[LAK on r²SCAN geometries] amorphous InGaZnO4, O atom (bonded to 2 In and 2 Ga; 3.41 Å from the defect) at an O vacancy (charge 0; the missing O was bonded to 3 In and 1 Zn; nearest metals In at 1.5 Å, In at 2.0 Å, In at 2.4 Å, Zn at 2.5 Å and Zn at 3.1 Å) (remark: such values missed their lab check; a learned potential made the glass): ¹⁷O quadrupole coupling constant (C_Q) = 2.31 MHz